Simulation summary

Calculations on zinc-site potassium in zincite (zinc oxide) (charge 0, spin 1/2, about Cs symmetry) with r2SCAN on HSE06 geometries yield a spin population summed over all K atoms of 0.01 electrons, a spin population summed over all O atoms of 0.88 electrons and a spin population summed over all Zn atoms of 0.11 electrons.